Simulation summary

rhombohedral Ga$_3$Al$_2$N$_4$P (space group R3m, No. 160) by DFT-LDA (remark: doubtful: it includes the strain energy of another functional's geometry) -> ΔH$_f$ -0.9 eV atom⁻¹
monoclinic calcium aluminum oxide Ca$_6$Al$_2$O (space group C2/m, No. 12) by r2SCAN meta-GGA -> ΔH$_f$ -0.8 eV atom⁻¹
monoclinic ZrTeS$_4$ (space group P2/m, No. 10) by r²SCAN+D3(BJ) -> ΔH$_f$ -0.9 eV atom⁻¹
monoclinic P$_2$Se (space group P2$_1$/m, No. 11) by r²SCAN+rVV10 (remark: doubtful: it includes the strain energy of another functional's geometry) -> ΔH$_f$ 0.0 eV atom⁻¹